Computed values

| Formula | Symmetry | Method | Mean atomic volume [Å3/atom] |
|---|---|---|---|
| triclinic PdPtNi$_{2}$Si$_{4}$ | P1, #1 | MACE-MPA-0 (machine-learned potential) | 13.5 |